[r²SCAN+rVV10] BSG dielectric containing four boron atoms per 15 silicon atoms (represented by Si30B8O72), reaction Si-O + HCl → Si-Cl + H-O of one molecule with one Si-O bond, at one typical 1.61 Å bond of the attacked SiO4 unit, leaving O shared by 2 Si with a bond angle of 144°, product-state values (remark: the glass is a bond-switching model): distance from the attacked Si to the leaving O = 2.63 Å, distance from the attacked Si to the molecule's Cl = 2.02 Å, distance from the molecule's Cl to the transferred H = 3.26 Å, distance from the leaving O to the transferred H = 0.97 Å
[G0W0@r²SCAN + r²SCAN relaxation energies] magnesium aluminate spinel, interstitial tantalum atom (Ta_i) (remark: a lower state may be missing; spin-orbit coupling matters here, and is left out; less sure for a partly filled d or f shell; the host's gap may be too narrow; not converged with the cell's size; not checked against measurements): transition level above valence band (0/-1) = 7.75 eV
[r²SCAN on HSE06 geometries] rutile (titanium dioxide), ruthenium dopant on a titanium site (Ru_Ti), charge 0, spin 1, about D2h symmetry, nucleus: O with 3 Ti at 1.91 to 1.99 Å, 5.39 Å from the atom with the most spin, mean of 4 alike: net spin on the atom (in its Voronoi cell) = 0.004 electrons
[r²SCAN + T-matrix and Boltzmann transport] boron nitride [F-43m], interstitial molybdenum atom (Mo_i), neutral, defect concentration 1 × 10²⁰ cm⁻³ (remark: this method missed its lab check): mean phonon-defect scattering rate from the force-constant change alone (3 THz) = 4.1 ns⁻¹, mean phonon-defect scattering rate from the force-constant change alone (4 THz) = 17 ns⁻¹, mean phonon-defect scattering rate from the force-constant change alone (6 THz) = 200 ns⁻¹, mean phonon-defect scattering rate from the force-constant change alone (8 THz) = 370 ns⁻¹, mean phonon-defect scattering rate from the force-constant change alone (12 THz) = 320 ns⁻¹, mean phonon-defect scattering rate from the force-constant change alone (16 THz) = 280 ns⁻¹
[PBE0-D3(BJ) on r²SCAN+rVV10 geometries] amorphous-phase GeSe, reaction Ge-Ge + H2S → Ge-SH + H-Ge of one molecule with one Ge-Ge bond, average of 3 typical bonds (remark: the same calculation in r2SCAN+rVV10 missed its lab check on reaction energies; a learned potential made the glass; many such bonds gave no path; at some sites the attacked bond doesn't fully break; at some sites it includes a lasting rearrangement of the glass): reaction energy (from the free gas and the empty glass, negative if favourable) = 0.70 eV
[RPBE on rescaled PBEsol geometries] nickel [Fm-3m] (remark: not checked against measurements): bulk ballistic conductance per area at 300 K (along [110]) = 1.74 ×10¹⁵ S/m²
[HSE06] θ-alumina, vacancy–hafnium defect pair (V_O–Hf_Al), charge state 0, S = 1/2, at the Al site coordinated by 6 O (average distance 1.93 Å) and the O site coordinated by 3 Al (average distance 1.79 Å), approximately Cs symmetry: net spin on all the Al atoms = 0.29 electrons, net spin on all the Hf atoms = 0.48 electrons, net spin on all the O atoms = 0.24 electrons
[r2SCAN] amorphous Ga-Zn-O with Ga:Zn = 1:1, O atom (bonded to 1 Ga and 3 Zn; 3.03 Å from the defect) at interstitial H (charge -1; as a hydroxyl; nearest metals Ga at 2.5 Å, Zn at 2.6 Å, Zn at 2.7 Å, Ga at 2.7 Å and Ga at 3.6 Å) (remark: such values missed their lab check; a learned potential made the glass; metals trap two of the electrons; includes a lasting rearrangement of the glass): quadrupole coupling C_Q of ¹⁷O = 2.41 MHz, field-gradient asymmetry η = 0.34
[ωB97X-D3(BJ)] gaseous ScH(NMe2)2⁺, doublet, cation of: bis(dimethylamido)hydridoscandium: zero-point energy = 4.557 eV
[r2SCAN] Zr_i in amorphous TaB2, atom relaxed after insertion at the largest voids, unweighted mean over sites (remark: a learned potential made the glass): Bader charge of Zr (at the easiest hop's saddle) = 1.42 e, Bader volume of Zr (at the easiest hop's saddle) = 12.9 Å³, magnetic moment of Zr (at the easiest hop's saddle) = 0 μB, distance from Zr to its nearest atom (at the easiest hop's saddle) = 2.25 Å
[r²SCAN ΔSCF on r²SCAN+rVV10 geometries] amorphous SiO2 bearing 4.1 fluorine atoms per square nanometer, surface Si atom (bonded to 4 O, and to N of the adsorbate; 3.0 Å below the adsorbate-free surface's top heavy atom) beside intact adsorbed (3-aminopropyl)triethoxysilane, adsorption density 0.69 nm⁻² (remark: its lab check passed, but had no case like this; one small patch, and a learned potential made the glass; the surface is metastable, as it has a lower form): core-level Si 2p3/2 binding energy (from the vacuum level of the adsorbate-free surface, calibrated to one measured line) = 109.27 eV, core-level Si 2p3/2 binding-energy shift (relative to the substrate's own line) = -0.24 eV, initial-state part of the Si 2p3/2 shift (relative to the substrate's own line) = 0.10 eV, final-state (screening) part of the Si 2p3/2 shift (relative to the substrate's own line) = -0.34 eV
[PW6B95-D3(BJ)//ωB97X-D3(BJ)] intermediate in the gas-phase ligand-exchange reaction TiH3I + BH3 → TiH4 + BH2I, in the singlet state, with the new bonds and those yet to be cleaved (remark: not checked against measurements): enthalpy at 298 K relative to the separated reactants = -109.9 kJ/mol